{"formula": "low-density amorphous structure of InGaZnO4 at 5.53 grams per cubic centimetre", "case": "In atom (bonded to 5 O at 2.11 to 2.15 Å), non-defective cell, melt-quench realization 6", "xc": "r2SCAN with semicore states", "remark": "such values missed their lab check, which had only other elements; a learned potential made the glass", "nuclear quadrupole interaction constant C_Q(¹¹⁵In) [MHz]": 216}